Calculated properties

Neutral interstitial germanium in calcium magnesium germanide CaMgGe (space group P4/nmm) (48-atom cell, from the pure elements) was studied in DFT-r2SCAN, where its defect formation energy equals 1.66 eV.

Within r2SCAN+D3(BJ), the (010) surface of Ca2Ga3Al intermetallic (space group Cm) (6.7 Å film) is found to have a work function of 3.80 eV.